Computed values

At the DFT-HSE06 level, a thin (110)-oriented layer of TaPd2Zn (about 8 Å thick, with Co for the outermost Pd) shows a density of states within about 0.2 eV of the Fermi energy of 0.410 states/eV per atom, a spin polarisation in the vicinity of the Fermi level of 19.34 % and a largest on-site spin moment of 1.897 μ_B.
According to DFT-r2SCAN, a Ba2Rh2Zn(11-20) slab [R-3m, #166] (6.7 Å film) has a density of states within about 0.2 eV of the Fermi energy of 0.631 states/eV per atom.
According to BEEF-vdW, CoPt [R3m, #160] has a density of states within about 0.2 eV of the Fermi energy of 1.127 states/eV per atom, a spin polarisation in the vicinity of the Fermi level of -51.97 % and a largest on-site spin moment of 1.935 μ_B. Experimentally, CoPt (CuAuI type, P4/mmm) has an ordered moment of 1.6 μB (for Co, atomically ordered).
At the r2SCAN+rVV10 level, LaCoGe2 [Cmcm, #63] shows a density of states within about 0.2 eV of the Fermi energy of 0.541 states/eV per atom.
According to DFT-PBEsol, a NiBiO4(110) slab [I41md, #109] (7.1 Å film) has a density of states within about 0.2 eV of the Fermi energy of 0.352 states/eV per atom, a spin polarisation in the vicinity of the Fermi level of -60.90 % and a largest on-site spin moment of 0.451 μ_B.
According to DFT (LDA), the (110) surface of InNiGe [F-43m] (6.3 Å film) has a density of states within about 0.2 eV of the Fermi energy of 0.517 states/eV per atom.
According to rev-vdW-DF2, WB2 [R-3m] has a density of states within about 0.2 eV of the Fermi energy of 0.133 states/eV per atom.
According to DFT-PBEsol, a thin (001)-oriented layer of scandium arsenide (about 14 Å thick) has a density of states within about 0.2 eV of the Fermi energy of 0.136 states/eV per atom.
At the DFT-HSE06 level, a LuPtAl(010) slab [Pnma, #62] (8.7 Å film) shows a density of states within about 0.2 eV of the Fermi energy of 0.433 states/eV per atom.
According to mBEEF, Sc2ZnAl [P4/mmm, #123] has a density of states within about 0.2 eV of the Fermi energy of 0.556 states/eV per atom and a ⟨vF⟩ of 3.860 10⁵ m/s.
At the r2SCAN+rVV10 level, a Ge2C(110) slab [I41/amd, #141] (7.4 Å film) shows a density of states within about 0.2 eV of the Fermi energy of 0.400 states/eV per atom.
According to SOGGA, a LaPd2Au(001) slab [Pmma, #51] (6.8 Å film) has a density of states within about 0.2 eV of the Fermi energy of 0.559 states/eV per atom.
At the DFT-r2SCAN level, a Pt4Au(110) slab [I4/m, #87] (13.3 Å film) shows a density of states within about 0.2 eV of the Fermi energy of 1.334 states/eV per atom.
At the DFT (LDA) level, a thin (110)-oriented layer of Nb2IrPd (about 8 Å thick, with Ta for the outermost Nb) shows a density of states within about 0.2 eV of the Fermi energy of 0.858 states/eV per atom.
At the DFT-PBEsol level, a thin (10-10)-oriented layer of Mg6MnGa2 (about 14 Å thick (on the ordered crystal's own axes)) (remark: not the ground state) shows a density of states within about 0.2 eV of the Fermi energy of 0.634 states/eV per atom, a spin polarisation in the vicinity of the Fermi level of -37.27 % and a largest on-site spin moment of 3.411 μ_B.
At the PBEsol+SOC level, a Mn2Fe3Al4(10-10) slab [P-3m1, #164] (7.1 Å film) shows a density of states within about 0.2 eV of the Fermi energy of 0.840 states/eV per atom, a largest on-site spin moment of 3.518 μ_B and a maximum magnitude of the site-projected orbital moment of 0.049 μ_B.